Simulation summary

2H-tantalum disulphide (P6₃/mmc, No. 194), at 6 GPa | PBE+rVV10L | D(E) averaged from about 0.2 eV below to about 0.2 eV above EF: 0.750 states/eV per atom
rhombohedral InAlS₃ (R3c, No. 161), +1.5% shear strain between [11-20] and [0001] | PBE | ΔE vs. the undeformed cell: 0.429 meV per atom | shear stress τ: 0.459 GPa
hexagonal close-packed elemental ruthenium, +2% biaxial strain in the (0001) plane | GFN1-xTB (tight binding) | ΔE vs. the undeformed cell: 15.86 meV per atom | average of the two in-plane principal stresses (tension taken as positive): 8.232 GPa
Hf5SnN6 (C2/m), +2.4% biaxial strain in the (010) plane, other dimensions held | vdW-DF-cx | calculated band gap: 0.00 eV
orthorhombic TaVO₅ (Pmm2, No. 25), +3% shear strain between [010] and [001] | PBE | hole effective mass mh* harmonically averaged over directions: 2.823 m_e | ΔE vs. the undeformed cell: 2.039 meV per atom | shear stress τ: 1.627 GPa
cubic RuPd (Pm-3m, No. 221) | revTPSS (remark: doubtful: it includes the strain energy of another functional's geometry) | formation energy from the elements: 0.53 eV per atom
rhombohedral Li₂TaNbO₆ (R3, No. 146) | PBE (remark: doubtful: it includes the strain energy of another functional's geometry) | formation energy from the elements: -2.62 eV per atom
trigonal W₂MoO₉ (P-3m1, No. 164), +1.5% uniaxial strain along [0001] | r2SCAN | unit-cell parameter a: 5.349 Å | cell parameter along the c axis: 6.685 Å | density: 6.091 g cm⁻³ | avg. NN distance rNN: 1.902 Å | smallest first-neighbour distance of molybdenum: 1.899 Å | largest Mo–ligand distance in the first coordination shell: 1.899 Å